| Formula | Space group | Functional | Result |
|---|---|---|---|
| BaHg2F8 | I422 | r2SCAN | hole mass (in the ab plane) 46 m_e |
| InS | No. 187 | r2SCAN+rVV10 | hole mass (in the ab plane) 2.1 m_e; hole mass (along c) 0.16 m_e |
| BaPtP2O7 | No. 62 | r2SCAN | hole mass (along b) 0.19 m_e |
| Rb2MnSeS2 | No. 12 | r2SCAN+rVV10 | hole mass (at 2° from c) 4.8 m_e; hole mass (along b) 20 m_e |
| ordered Hg0.5Zn0.5Br2 | No. 88 | r2SCAN+rVV10 | hole mass (in the ab plane) 1.5 m_e; hole mass (along c) 2.3 m_e |
| NaCdVO4 | Cmcm | r2SCAN | hole mass (along a) 2.8 m_e; hole mass (along c) 3.1 m_e; hole mass (along b) 3.4 m_e |
| Zn2InVO6 | No. 15 | r2SCAN | hole mass (along b) 1.7 m_e; hole mass (at 3° from the normal to the bc plane) 6.3 m_e; hole mass (at 3° from c) 16 m_e |
| Li2CaNiH8 | P-3m1 | r2SCAN | hole mass (in the ab plane) 0.41 m_e; hole mass (along c) 1.2 m_e |
| Co2IrO6 | No. 136 | r2SCAN+U | hole mass (in the ab plane) 1.7 m_e |
| AgCoRhF6 | No. 149 | r2SCAN+U | hole mass (in the ab plane) 7.3 m_e; hole mass (along c) 2.6 m_e |
| Pb2TeO5 | C2/c | r2SCAN | hole mass (at 17° from the normal to the bc plane) 1.1 m_e; hole mass (along b) 1.6 m_e; hole mass (at 17° from c) 3.1 m_e |
| Rb2Se2 | No. 189 | r2SCAN+rVV10 | hole mass (in the ab plane) 8.1 m_e; hole mass (along c) 1.1 m_e |
| Bi2CoAlO6 | R3 | r2SCAN+U | hole mass (in the ab plane) 3.3 m_e; hole mass (along c) 0.98 m_e |
| Hg2Mo2O7 | No. 13 | r2SCAN | hole mass (along b) 1.2 m_e; hole mass (at 20° from a) 4.4 m_e; hole mass (at 20° from the normal to the ab plane) 9.7 m_e |
| CdSb-type ZnAs | - | r2SCAN | hole mass (along c) 0.19 m_e; hole mass (along a) 0.34 m_e; hole mass (along b) 0.65 m_e |
| Rb2RhNp3O12 | No. 2 | r2SCAN | hole mass (at 3° from [10−1]) 1.3 m_e; hole mass (along [1−11]) 12 m_e; hole mass (at 5° from b) 15 m_e |
| RaMnPoO6 | P312 | r2SCAN | hole mass (in the ab plane) 25 m_e; hole mass (along c) 20 m_e |
| Sr4MnF10 | No. 87 | r2SCAN+U | hole mass (in the ab plane) 26 m_e; hole mass (along c) 8.7 m_e |
| C14H17N3O5 | No. 2 | r2SCAN+rVV10 | hole mass (at 29° from [101]) 21 m_e; hole mass (at 12° from [10−1]) 26 m_e |
| Tl3NpSb3Se8 | R-3m | r2SCAN+rVV10 | hole mass (in the ab plane) 0.29 m_e; hole mass (along c) 0.26 m_e |
| RhNbO4 | P2/c | r2SCAN | hole mass (at 21° from [101]) 0.87 m_e; hole mass (along b) 1.9 m_e; hole mass (at 14° from [10−1]) 8.4 m_e |
| In2GaAlS6 | C2/c | r2SCAN | hole mass (along b) 1.4 m_e; hole mass (at 13° from the normal to the bc plane) 2.1 m_e; hole mass (at 13° from c) 4.8 m_e |
| Ca2NF | R-3m | r2SCAN | hole mass (in the ab plane) 4.5 m_e; hole mass (along c) 31 m_e |
| SrEu(OH)2Br2 | Cm | r2SCAN | hole mass (along b) 39 m_e |
| KGa3Cl8 | No. 12 | r2SCAN+rVV10 | hole mass (along b) 3.3 m_e; hole mass (at 17° from the normal to the bc plane) 8.3 m_e; hole mass (at 17° from c) 28 m_e |
| Cs3LaNp2Se6 | No. 12 | r2SCAN+rVV10 | hole mass (along a) 0.93 m_e; hole mass (along b) 0.94 m_e; hole mass (normal to the ab plane) 11 m_e |
| Ni(PF6)2 | No. 2 | r2SCAN+U+rVV10 | hole mass (at 17° from the normal to the ac plane) 9.1 m_e; hole mass (along a) 16 m_e |
| La2GeO4(CO3) | No. 2 | r2SCAN | hole mass (at 19° from [111]) 1.9 m_e; hole mass (at 8° from [1−10]) 5.5 m_e; hole mass (at 20° from c) 9.8 m_e |
| PbAmI4 | No. 12 | r2SCAN+rVV10 | hole mass (along b) 1.0 m_e; hole mass (at 29° from [101]) 17 m_e |
| Na2PbHfCl8 | No. 10 | r2SCAN+rVV10 | hole mass (along [101]) 0.32 m_e; hole mass (along b) 1.6 m_e |
| GaAl2Sb3 | Cc | r2SCAN+rVV10 | hole mass (along b) 0.33 m_e; hole mass (at 14° from a) 0.36 m_e; hole mass (at 14° from the normal to the ab plane) 0.42 m_e |
| BaC2 | No. 15 | r2SCAN | hole mass (along b) 2.8 m_e; hole mass (at 3° from a) 3.4 m_e; hole mass (at 3° from the normal to the ab plane) 4.9 m_e |